Computed values

r2SCAN+rVV10 predicts that Al_6/θ-TaN(0001) with 1 ML NH occupying the next N sites (unreacted with the surface) (remark: this method missed its lab check; rests on an intact structure that is metastable against reacting with the surface; the program warned about an electronic state; the slab's magnetism may be an artefact; the flat form may be barely stable, or a saddle; an idealized termination) has a flat-lying to heaped or upright conversion energy of -3.66 eV.
HSE06+D3(BJ)//r2SCAN+rVV10 predicts that Ni_4 on hydroxylated monoclinic HfO2(-111), terminal OH density 2.3 nm⁻², bridging OH density 2.3 nm⁻² (unreacted with the surface) (remark: the same calculation in r2SCAN+rVV10 missed its lab check) has a flat-lying to heaped or upright conversion energy of 1.00 eV.
DFT-PBEsol predicts that a 3-atom Ru cluster on Si(111), with one CH3 on each top Si atom (unreacted with the surface) (remark: the same calculation in r2SCAN+rVV10 missed its lab check; may include a change of the surface itself; an atom lies within the surface; the lowest form lies wholly beneath the top layer; the two forms lie at unlike depths, so it's no preference of shape; the flat form isn't level) has a flat-lying to heaped or upright conversion energy of 11.15 eV.
DFT-PBEsol gives Sn_5 on single-layer MoSe2 (unreacted with the surface) (remark: the same calculation in r2SCAN+rVV10 missed its lab check) a flat-lying to heaped or upright conversion energy of -0.83 eV.